| Formula | Space group | Theory | Density of states within about 0.2 eV of the Fermi energy [states/eV per atom] | Spin polarization around the Fermi energy [%] | Largest local spin magnetic moment μ_spin [Bohr magnetons] |
|---|---|---|---|---|---|
| HgFePb2O4 | P4/mmm | r2SCAN | 0.108 | -12.36 | 2.855 |